Computed values

At the PET-OMat-S (machine-learned potential) level, a V_{Ni}⁰ center (next to 2 Cr and 10 Ni) in cubic CrNi7 (Fm-3m, cubic) (in the nickel-rich limit, using a cell of 32 atoms) shows a defect formation energy of 1.70 eV. At the r²SCAN+SOC level, a tetragonal BaMgAu(101) slab (P4/nmm, tetragonal) (11.9 Å thick film) shows a work function Φ of 3.37 eV. At the GGA-PBEsol level, an Ag_{Mg}⁰ center in rhombohedral MgAg3Ga3 (R-3, rhombohedral) (supercell of 28 atoms) shows an average outward displacement of the defect's nearest neighbors of -0.028 Å and a maximum host-atom displacement Δr_max of 0.183 Å. At the BEEF-vdW level, a Ga_{Ge} center in tetragonal LaTaGe (P4/nmm, tetragonal) (site fraction 1/8) shows a mean density of states in a window of roughly ±0.4 eV centred on EF of 0.811 states/eV per atom. According to PBEsol+DMFT, I substituting for S (site 2 of 2) in BaLaMn2S5 (P4/mmm) (1 in 20) (remark: not the ground state) has a highest long-lived on-site d-electron moment in the paramagnetic (PM) phase of 4.151 Bohr magnetons and a max. d-shell μ_inst of 4.238 Bohr magnetons. According to r²SCAN, pyrochlore lutetium stannate has a volume per atom of 12.5 Å3/atom. According to N12-SX, neutral interstitial vanadium in tetragonal NbVO5 (P4/nmm, tetragonal) (supercell of 28 atoms) has a computed E_gap (HOMO-LUMO) of 0.351 eV, a total magnetic moment per cell of 5 Bohr magnetons and a largest local magnetic moment (spin contribution) of 1.774 Bohr magnetons. At the GGA-PBEsol level, a Ti_{Al} center (site 3 of 3) in triclinic Zn2InAl3O8 (P1, triclinic) (site fraction 1/6) shows a unit-cell edge length a of 3.173 Å, a lattice parameter b of 5.558 Å, a c of 8.735 Å, an average nearest-neighbor distance at the 5-coordinate dopant site of 1.919 Å and a relative variation of the volume per atom of 2.583 %.